Q: What does r2SCAN+rVV10 give for the band of the Hf-Cl stretch of Cl bonded to Hf (the higher in wavenumber of 2 such; one mode per cell) at the reacting site after the step O-HfCl3* + MeOH → O-HfCl2(OMe)* + HCl (earlier: HfCl4 binds at O-H and loses Cl as HCl) on α-cristobalite SiO2(101) with 4.9 single silanols per nm² (1.6 nm² cell) (remark: the product may have lower forms)?
A: The d_avg of the bonds involved in the stretching mode is 2.342 Å and the bond-projected interatomic force constant in Cartesian coordinates is 13.1 eV/Å².

Q: What does GGA-PBEsol give for the band of the antisymmetric C-H stretch of CH3 bonded to Ru (2 modes per cell) at the reacting site after the step Pt(MeCp)Me3 → Pt(MeCp)Me2* + Me* on Ru(0001) covered by a quarter monolayer of hcp-hollow O in a (2×2) structure (1.0 nm² per periodic cell) (remark: the product may have lower forms)?
A: The d_avg of the bonds involved in the stretching mode is 1.104 Å.

Task: estimate the rev-vdW-DF2 result for the band of the symmetric C-H stretch of CH3 bonded to N (one mode per cell) at the reacting site after the step O-H* + Hf(NMe2)4 → O-Hf(NMe2)3* + HNMe2 on hydroxylated MgO(111), bridging OH density 13.1/nm² (0.9 nm² per periodic cell) (remark: the product may have lower forms).
Answer: d_avg of the bonds involved in the stretching mode 1.113 Å

Task: estimate the rev-vdW-DF2 result for the band of the C-C stretch of CH bonded to two C and Ru (mixed with the bend of CH bonded to two C and Ru; the 4th highest in wavenumber of 4 such; one mode per cell) at the reacting site after the step Ru(EtCp)2 → C14H17Ru* + H* (Ru(EtCp)2 dissociates at a C-H bond of an ethyl's CH3) on Ir(111) with fcc-site O at one-quarter-monolayer coverage in a (2×2) arrangement (1.0 nm² per periodic cell) (remark: the product may have lower forms).
Answer: d_avg of the bonds involved in the stretching mode 1.435 Å

Q: What does GGA-PBEsol give for the band of the O-H stretch of OH bonded to three Y (2 modes per cell) at the reacting site before the step O-H* + MoO2Cl2 → O-MoO2Cl* + HCl on hydroxylated (111) surface of bixbyite Y2O3 with a bridging OH density of 3.1 nm⁻² (1.9 nm² per periodic cell)?
A: The d_avg of the bonds involved in the stretching mode is 0.971 Å.

Task: estimate the GGA-PBEsol result for the band of the antisymmetric C-H stretch of CH3 bonded to Si (6 modes per cell) at the reacting site after the step O-H* + SiMe3(NMe2) → O-SiMe3* + HNMe2 on hydroxyl-covered α-Al2O3(1-102) with terminal OH at 4.1/nm² and bridge-bonded OH at 4.1/nm² (1.2 nm² per periodic cell) (remark: the product may have lower forms).
Answer: d_avg of the bonds involved in the stretching mode 1.105 Å

Task: estimate the rev-vdW-DF2 result for the band of the Hf-O stretch of OH bonded to Hf (2 modes per cell) on a-HfO2 with 6.7 surface OH sites per nm² (1.2 nm² per periodic cell) (remark: one small patch, and a learned potential made the glass).
Answer: d_avg of the bonds involved in the stretching mode 2.026 Å

Q: What does rev-vdW-DF2 give for the band of the Hf-O stretch of OH bonded to Hf and La (one mode per cell) at the reacting site after the step O-H* + O-HfCl3* → (O)2HfCl2* + HCl (earlier: HfCl4 binds at O-H and loses Cl as HCl) on hydroxylated h-La2O3(0001) (10.0 OH nm⁻²) (1.2 nm² per periodic cell) (remark: one of several forms of this termination; the product may have lower forms)?
A: The d_avg of the bonds involved in the stretching mode is 2.091 Å.

Q: What does GGA-PBEsol give for the band of the antisymmetric N-H stretch of weakly hydrogen-bonded NH2 bonded to Si (4 modes per cell) at the reacting site before the step N-H* + HfCl4 → N-HfCl3* + HCl on β-Si3N4(0001) with 6.0 NH2/nm² and 6.0 NH/nm² (1.5 nm² per periodic cell)?
A: The d_avg of the bonds involved in the stretching mode is 1.023 Å.

Task: estimate the r2SCAN+rVV10 result for the band of the Si-O stretch of O bonded to Ga and Si (mixed with the Ga-O stretch of O bonded to Ga and Si; one mode per cell) at the reacting site before the step O-SiH3* + H2O → O-SiH2(OH)* + H2 (earlier: SiH3(NiPr2) binds at O-H and loses NiPr2 as HNiPr2) on a-InGaZnO4 with 6.9 surface OH sites per nm² (1.2 nm² per periodic cell) (remark: one small patch, and a learned potential made the glass).
Answer: d_avg of the bonds involved in the stretching mode 1.620 Å, bond-projected interatomic force constant in Cartesian coordinates 28.8 eV/Å² and portion of the band attributable to the stated motion 59 %

Q: What does GGA-PBEsol give for the band of the antisymmetric Al-N stretch of NH bonded to three Al (7 modes per cell) on AlN(10-10), with one F on each top Al and one H on each top N (0.9 nm² per periodic cell)?
A: The d_avg of the bonds involved in the stretching mode is 1.892 Å.

Q: What does GGA-PBEsol give for the band of the O-H stretch of OH bonded to Hf and Si (2 modes per cell) at the reacting site after the step O-H* + HfCl4 → O-HfCl3* + HCl on Si(111), with one OH on each top Si atom (1.2 nm² cell) (remark: an idealized termination; the product may have lower forms)?
A: The d_avg of the bonds involved in the stretching mode is 0.981 Å.